Calculated properties

## aqueous-phase scission of the silicon–nitrogen bond in SiF3-NHCH3 (a molecular model for SiCN) by the HF2⁻ ion, associative attack at 1 molar etchant, with 3 more water molecules included explicitly
DLPNO-CCSD(T)/CBS//B3LYP-D4 plus ωB97M-V/SMD solvation results
remark: this method missed its lab check; no saddle was found, so a constrained structure stands in for it; in ωB97M-V/SMD it lies below a neighboring minimum, so is no barrier from that side
Gibbs free energy of the first transition state (Si-F bond formation) relative to the separated reactants at 25 °C: 28.0 kJ mol⁻¹

## CCCHO on Rh(100)
optB88-vdW//rev-vdW-DF2 results
remark: the same calculation in rev-vdW-DF2 missed its lab check
formation energy relative to CH4(g), H2O(g) and H2(g): 3.60 eV

## gas-phase reaction [Zn(SiH3)2]2 → 2 Zn(SiH3)2
a collision-limit estimate on PBE0-D3(BJ) results
remark: not checked against measurements; at the collision or kT/h limit
log10(k∞,max/s⁻¹) at 300 °C: 13.1

## β-phase Si3N4(0001) with surface group densities of 6.0 nm⁻² (NH2) and 6.0 nm⁻² (NH), reaction N-H* + Ir(acac)3 → N-Ir(acac)2* + Hacac (first ligand exchange), lateral cell area of 1.50 nm²
RPBE//r2SCAN+rVV10 results
remark: r2SCAN+rVV10 missed its lab check on barriers
activation barrier, largest rise from a minimum to a saddle: 2.72 eV
reverse reaction barrier, largest minimum-to-saddle-point rise: 0.71 eV